Sc2GeSi2 (#59)
functional: r2SCAN
⟨σ_abs⟩/V over the 700–1350 nm band for a small sphere in H₂O: 5.8 μm² per μm³
⟨σ_abs⟩/V over the 400–700 nm band for a small sphere in H₂O: 14.5 μm² per μm³

Rh2IrPt4Cu2 (I4/mmm)
functional: r2SCAN+rVV10
⟨σ_abs⟩/V over the 700–1350 nm band for a small sphere in H₂O: 1.8 μm² per μm³
⟨σ_abs⟩/V over the 400–700 nm band for a small sphere in H₂O: 10.4 μm² per μm³

PtZnGa (#216)
functional: r2SCAN
⟨σ_abs⟩/V over the 700–1350 nm band for a small sphere in H₂O: 2.2 μm² per μm³
⟨σ_abs⟩/V over the 400–700 nm band for a small sphere in H₂O: 27.8 μm² per μm³

RhPd4InSe (P4/mmm), wavelength: 633, thickness: 10
functional: PBEsol
⟨σ_abs⟩/V over the 700–1350 nm band for a small sphere in H₂O: 2.8 μm² per μm³
mean interband contribution to Im ε between 800 and 2500 nm: 62.4

C15 Laves phase BaPd2
functional: r2SCAN
⟨σ_abs⟩/V over the 700–1350 nm band for a small sphere in H₂O: 3.4 μm² per μm³
⟨σ_abs⟩/V over the 400–700 nm band for a small sphere in H₂O: 13.9 μm² per μm³

Ni2HgIn9 (#191)
functional: r2SCAN
⟨σ_abs⟩/V over the 700–1350 nm band for a small sphere in H₂O: 2.6 μm² per μm³
⟨σ_abs⟩/V over the 400–700 nm band for a small sphere in H₂O: 9.9 μm² per μm³

Lu2NiSn6 (Cmmm)
functional: r2SCAN
⟨σ_abs⟩/V over the 700–1350 nm band for a small sphere in H₂O: 4.0 μm² per μm³
⟨σ_abs⟩/V over the 400–700 nm band for a small sphere in H₂O: 12.6 μm² per μm³

BaSrMg2Rh (Pmmn)
functional: r2SCAN
⟨σ_abs⟩/V over the 700–1350 nm band for a small sphere in H₂O: 7.7 μm² per μm³
⟨σ_abs⟩/V over the 400–700 nm band for a small sphere in H₂O: 33.5 μm² per μm³

Mo2IrB2 (#127)
functional: r2SCAN
⟨σ_abs⟩/V over the 700–1350 nm band for a small sphere in H₂O: 3.5 μm² per μm³
⟨σ_abs⟩/V over the 400–700 nm band for a small sphere in H₂O: 7.8 μm² per μm³

pyrite-type SiAs2 (#205)
functional: r2SCAN
⟨σ_abs⟩/V over the 700–1350 nm band for a small sphere in H₂O: 2.9 μm² per μm³
⟨σ_abs⟩/V over the 400–700 nm band for a small sphere in H₂O: 6.4 μm² per μm³

YMg2Ni (#63)
functional: r2SCAN
⟨σ_abs⟩/V over the 700–1350 nm band for a small sphere in H₂O: 3.8 μm² per μm³
⟨σ_abs⟩/V over the 400–700 nm band for a small sphere in H₂O: 16.7 μm² per μm³

LiPd2Si (Fm-3m)
functional: r2SCAN
⟨σ_abs⟩/V over the 700–1350 nm band for a small sphere in H₂O: 2.1 μm² per μm³
⟨σ_abs⟩/V over the 400–700 nm band for a small sphere in H₂O: 39.9 μm² per μm³